[r²SCAN+rVV10//rev-vdW-DF2] the reaction MoO2Br2* + AlH3* → AlH3Br* + MoO2Br* on Mo(110) (remark: this method puts whole depositions too far uphill; a bond is so stretched that an adsorbate may be little more than its pieces): ΔE_r (each adsorbed species calculated separately) = 0.03 eV
[ωB97M-V//r²SCAN+rVV10] methylated a-SiO₂ (SiOCH model) with 2.8 Si-CH₃ and 1.4 OH per nm², reaction OH* + OctPO3H2 → C8H18O3P* + H2O (OctPO3H2 = octylphosphonic acid), lateral cell area: 2.90 nm² (remark: not checked against measurements; one patch of a glass that a learned potential made; the slab may have a lower form): reaction energy from the separated reactants to the adsorbed products = -1.08 eV, reaction energy from the separated reactants to the separated products = -0.59 eV, reaction energy for desorption of the gaseous product = 0.49 eV
[RPBE//rev-vdW-DF2] the reaction CH2CHCHC* → CHCHCHC* + H* on Ru(0001) (remark: not checked against measurements): ΔE_r (each adsorbed species calculated separately) = -0.32 eV
[rev-vdW-DF2] CO* → C* + O* on O-precovered Rh(211) (7.5 O/nm²), simulation cell of 1.07 nm² in the surface plane (remark: not checked against measurements; the layer rearranges into a higher form than its reference, and a lower one may exist): ΔE_r (each adsorbed species calculated separately) = 1.40 eV
[ωB97M-V//r²SCAN+rVV10] otherwise H-passivated Si(001)-2×1 surface with rebonded SB steps, reaction BCl3(g) → BCl2* + Cl* (dissociative adsorption) at two neighbouring rebonded atoms at a step's foot (bare Si and bare Si), 4.73 nm² slab cell (remark: not checked against measurements): overall reaction energy, from the separated reactants to the product = -3.01 eV
[r²SCAN+rVV10] pristine W(110), reaction HfI4 → HfI3* + I* at a full inhibitor layer of aniline (bound by aniline → C6H6N* + ½ H2; 2.0 per nm²), less one molecule per cell,, lateral cell area: 1.48 nm² (remark: not checked against measurements): reaction energy from the separated reactants to the adsorbed products = -4.82 eV
[r²SCAN+rVV10//rev-vdW-DF2] CCCHCHCHCO* dissociation to CCHCHCHCC* + O* at the (111) surface of copper (remark: not checked against measurements): ΔE_r (each adsorbed species calculated separately) = -0.18 eV
[optB88-vdW//rev-vdW-DF2] CCHCH(C)O(ads) → CCHO(ads) + CHC(ads) on Ir(211) (remark: not checked against measurements): ΔE_r (each adsorbed species calculated separately) = -0.97 eV
[optB88-vdW//r²SCAN+rVV10] amorphous Si₃N₄, surface groups: 4.3 NH₂/nm² + 4.3 NH/nm², reaction Ru(PhEt)(Et-chd) → Ru(PhEt)* + Et-chd (Ru(PhEt)(Et-chd) = (1-ethyl-1,4-cyclohexadiene)(ethylbenzene)ruthenium) at a full inhibitor layer of acetic acid (bound by AcOH + NH2* → C2H3O2* + NH3; 4.3 per nm²), less one molecule per cell,, lateral cell area: 1.16 nm² (remark: not checked against measurements; its edge-sharing tetrahedra may be unusually reactive; one patch of a glass that a learned potential made; the separated products may be too high; the slab has a lower form): reaction energy from the separated reactants to the separated products = 1.76 eV